## a-InGaZnO (In:Ga:Zn = 4:2:3), In atom (neighbours O at 2.02, 2.06, 2.14, 2.15 and 2.25 Å; nearest metal In at 3.26 Å; 4.81 Å from the defect) at an O vacancy with one H 3.5 Å away (charge 0; as H on metal; the missing O was bonded to 1 In, 1 Ga and 2 Zn; the metals nearest to the vacant site are In at 1.7 Å, In at 2.2 Å, In at 2.3 Å, Zn at 2.9 Å and Ga at 3.4 Å)
DFT (r2SCAN) results
remark: not checked against measurements; a learned potential made the glass; this method's Ga and In couplings were 30 to 70% too small in two measured radicals; the isotropic part lacks core polarization; this form is never the stable one in HSE06
isotropic ¹¹⁵In hyperfine coupling: 81.2 MHz
principal ¹¹⁵In hyperfine value (smallest in size): 78.9 MHz
principal ¹¹⁵In hyperfine value (middle in size): 79.2 MHz
principal ¹¹⁵In hyperfine value (largest in size): 85.6 MHz

## ordered Sc0.125Al0.875N [Cm], Pd incorporated on the Sc sublattice, atomically ordered alloy, growth limit most favourable to defect formation, palladium and scandium chemical potentials of -0.13 and -3.33 eV, respectively, measured from the elements
r²SCAN with HSE06 band edges results
remark: the host itself is unstable; the chemical potentials are unsure; an unsure finite-size correction; not checked against measurements
formation energy with Fermi level at valence band top (charge +3): 1.28 eV
formation energy with Fermi level at valence band top (charge -3): 15.26 eV

## La/H co-substituted polar orthorhombic Hf0.5Zr0.5O2, La at 3.12% of the cation sublattice and H at 1.56% of the anion sublattice, 0 GPa, Zr16Hf15LaO63H quasirandom supercell, single configuration
r²SCAN+rVV10 results
remark: not checked against measurements
lattice constant a: 5.262 Å
lattice constant b: 5.057 Å
lattice constant c: 5.082 Å

## BCl3 adsorbed on α-cristobalite SiO2(101) with 4.9 Cl per nm², coverage 0.61 per nm², intact
rev-vdW-DF2//r²SCAN+rVV10 results
remark: not checked against measurements
adsorption energy (negative if bound): -0.26 eV

## SiH2I2(a) → SiH2I(a) + I(a) on Si-terminated Mo3Si(110) predosed to a coverage of 7.4 Br atoms/nm², cell cross-section 1.35 nm^2
rev-vdW-DF2 results
remark: the layer rearranges into a higher form than its reference, and a lower one may exist
Si-I distance in the transition state (breaking bond): 2.89 Å
magnitude of the transition state's imaginary frequency (rigid slab): 195 cm-1
net Bader charge on the adsorbate in the transition state: 0.02 e
zero-point correction to the forward barrier: -0.04 eV

## pristine Ni(111), surface Ni atom (bonded to 9 Ni, and to Cl of the adsorbate; level with the adsorbate-free surface's top heavy atom; one of 3 alike) beside reacted MoO2Cl2 (split into ClMoO2 (on Ni) and Cl (on Ni)), θ = 1.20 nm⁻²
r²SCAN ΔSCF on r²SCAN+rVV10 geometries results
remark: its lab check passed, but had no case like this; its calibration, in a metal, may not carry over; other products may be lower; about the mean of a spin-split line
core-level Ni 2p3/2 binding energy (from the Fermi level, calibrated to one measured line): 851.93 eV

## pristine Ir(111), ordered monolayer of the carboxylic acid C7HF5O2 (R-COOH → RCOO* + ½ H2, R = pentafluorophenyl), surface density 3.14 molecules per nm², 2 in each cell
optB88-vdW on rev-vdW-DF2 geometries results
remark: not checked against measurements; noisy by about 0.05 eV
work function of the uncoated surface: 5.78 eV

## Ni at the Σ13 (320)[001] symmetric tilt grain boundary in fcc Cu, one solute atom per 0.69 nm²
DFT-PBEsol results
remark: only its sign in r2SCAN was checked against measurements
Rice-Wang change in the work of separation per solute atom (negative if embrittling) (solute at its most stable site on either fracture surface): 0.01 eV

## normal As-As bond with an extra S atom near the Al2O3/In0.5Ga0.5As(001) interface with As termination, in the In0.5Ga0.5As, 1.2 Å away from interface 1 with Al2O3, top (001) face, arsenic termination
HISS results
remark: one site in one model; shallow levels aren't counted; the passivant doesn't stay bonded at the defect; includes a wider rearrangement of the stack
stable charge with the Fermi level at the VBM of In0.5Ga0.5As: 1 e
stable charge with the Fermi level at the CBM of In0.5Ga0.5As: 0.00 e

## W replacing Zn, plus added H, near the interface of an amorphous HfO2 layer on amorphous InGaZn4O7, 0.3 Å from interface 1 on the amorphous HfO2 side
hybrid DFT (HSE06) results
remark: one site in one model; one charge is only metastable; the glass itself may hold the carrier; includes a wider rearrangement of the stack; its depth differs with its charge; this method missed its lab check
transition level above valence band of amorphous InGaZn4O7 (+2/+1): 3.22 eV

## bulk SiGe (F-43m) in which 3.12% of the silicon sites are occupied by beryllium (impurity density 7.3×10²⁰ cm⁻³), long-range-ordered alloy, regularly spaced neutral dopants, constrained to the pristine r2SCAN cell, no SO coupling
LAK on r²SCAN geometries results
remark: not checked against measurements
number of free holes per dopant: 2

## W [Im-3m], O-O pair (interstitial O), 108-site supercell
RPBE on rescaled r²SCAN geometries results
remark: not checked against measurements; the interaction reaches far, so further shells and periodic images may matter
binding energy (of the most stable configuration found, positive if they attract): 1.267 eV

## 180° domain wall parallel to (10-10) in Ga0.833La0.167N (wurtzite, P6_3mc), inversion domain boundary of zigzag IDB* type, one randomly generated alloy arrangement with 216 sites
r²SCAN on r²SCAN+rVV10 geometries results
remark: not checked against measurements
wall energy: 209 mJ/m²
mean barrier for the wall to move one step, held flat: 481 mJ/m²

## rutile O2Sn [P42/mnm], Au incorporated on the Sn sublattice, charge -1, spin 1, about D2h symmetry, nucleus: O with 2 Sn at 2.02 Å and 1 Au at 2.16 Å, 2.16 Å from the atom with the most spin, mean of 4 alike
r²SCAN on HSE06 geometries results
remark: the ground state is unsure; in a test radical the isotropic part was over 25% off the all-electron value
isotropic ¹⁷O hyperfine coupling a: -50.5 MHz
axial ¹⁷O hyperfine coupling b (A∥ = a + 2b): -12.8 MHz

## baddeleyite-type HfO2, Nb incorporated on the Hf sublattice adjacent to S incorporated on the O sublattice, charge 0, spin 1/2, on the O site with 3 Hf at a mean 2.08 Å, about C1 symmetry, nucleus: Nb with 6 O at 2.09 to 2.23 Å and 1 S at 2.31 Å, part of the defect and with the most spin
PBEsol on HSE06 geometries results
remark: transition-metal guests' couplings missed their lab check; much of the isotropic part may be the PAW potential's error; the PAW potential put a test molecule's isotropic part far off; the orbital term is left out, and may be large
isotropic ⁹³Nb hyperfine coupling a: -120 MHz

## wurtzite OZn [P63mc], S incorporated on the O sublattice adjacent to a missing Zn atom, charge +1, spin 1/2, about C1 symmetry, nucleus: Zn with 3 O at 1.92 to 1.93 Å and 1 S at 2.69 Å, 2.69 Å from the atom with the most spin
PBEsol on HSE06 geometries results
quadrupole coupling eQVzz/h of ⁶⁷Zn: 43.3 MHz
net spin on the atom (in its Voronoi cell): 0.063 electrons

## reaction SiH3N(CH3)2* → N(CH3)2* + SiH3* on Si-terminated TaSi2(10-12) precovered with 3.9 N(CH3)2 per nm², cell cross-section 1.53 nm^2
harmonic transition-state theory on RPBE//rev-vdW-DF2 results
remark: the barrier may be far too high, as the path may not begin at the reactant's lowest pose; the layer rearranges into a higher form than its reference, and a lower one may exist; a lower path, on which other bonds change too, may exist; may be too fast, as any rise to the separated fragments isn't counted
log10 of the reaction probability per collision from the gas (300 °C, if the layer doesn't block it): -26.4

## MoO2Cl2 adsorbed on GaN(10-10) carrying a single NH2 on every top-layer Ga and a single H on every top-layer N, non-dissociative adsorption, θ = 1.01 nm⁻²
RPBE-D3//r²SCAN+rVV10 results
remark: not checked against measurements
adsorption energy (negative if bound): -1.57 eV

## β-Si3N4(10-10) with 4.5 NH2 and 4.5 NH per nm², band of the Hf-Cl stretch of Cl bonded to Hf (mixed with the wag of NH2 bonded to Si; the higher in wavenumber of 2 such; 2 modes per cell) at the reacting site after the step N-H* + HfCl4 → N-HfCl3* + HCl, 1.3 nm² cell
rev-vdW-DF2 results
remark: the product may have lower forms
mean length of the stretching bonds: 2.330 Å

## a-In-Zn-O (cation ratio In:Zn = 1:5), O atom (neighbours Zn at 1.97 Å (which has 4 O), Zn at 2.04 Å (4 O), Zn at 2.11 Å (4 O), In at 2.11 Å (5 O)), defect-free quenched configuration #2, spectral broadening 1 eV, measured ZnO peak used as the energy calibration standard
LAK with a full core hole on r²SCAN geometries results
remark: such values missed their lab check; a learned potential made the glass
onset of the O K-edge absorption (where the cross-section reaches 0.25 Mb): 531.90 eV
centroid of the O K-edge absorption (over 528 to 548 eV): 538.37 eV
peak energy of the O K-edge absorption (1st of 3 peaks): 534.0 eV
peak energy of the O K-edge absorption (2nd of 3 peaks): 537.0 eV
peak energy of the O K-edge absorption (3rd of 3 peaks): 547.1 eV

## amorphous Ga-Zn oxide (Ga:Zn = 1:5), H atom (of a hydroxyl; nearest O at 0.994 and 1.67 Å; its O has Zn at 1.94 Å (which has 4 O), Zn at 2.01 Å (4 O), Zn at 2.10 Å (4 O)) at interstitial H (charge +1; as a hydroxyl; nearest metals Zn at 2.5 Å, Ga at 2.5 Å, Zn at 2.5 Å, Zn at 2.6 Å and Zn at 2.7 Å)
HSE06 on r²SCAN geometries results
remark: such values missed their lab check, which had only other elements; a learned potential made the glass
quadrupole coupling C_Q of ²H: 0.206 MHz
field-gradient asymmetry η: 0.07

## a Si dangling bond (backed by two C and one N) with added S near the interface of nitrided SiO2 on 4H-SiC(11-20), 0.7 Å into the 4H-SiC from interface 2
HISS results
remark: one site in one model; one charge is only metastable; a lower structure may be missing; the same calculation in HSE06 missed its lab check
transition level above valence band of 4H-SiC (+1/0): -0.13 eV

## Ge(111) with a single hydrogen atom chemisorbed on each first-layer germanium atom, etch step (*Ge)GeF3 → *GeF + GeF2(g) (GeF2 leaving; once the site has reacted with 2 HF), supercell cross-section 1.25 nm²
r²SCAN+rVV10 results
remark: its k-points omit Γ, so the gap may be too wide
highest occupied level of the slab (before the step, relative to vacuum): -5.44 eV
lowest unoccupied level of the slab (before the step, relative to vacuum): -3.98 eV

## an O vacancy with added H near the interface of monoclinic HfO2(001) on amorphous SiO2, 2.0 Å into the amorphous SiO2 from interface 1
TASK results
remark: one site in one model; a metastable level in HSE06; includes a wider rearrangement of the stack; the same calculation in HSE06 missed its lab check
transition level above valence band of monoclinic HfO2 (+1/0): 5.45 eV
transition level above valence band of monoclinic HfO2 (0/-1): 3.71 eV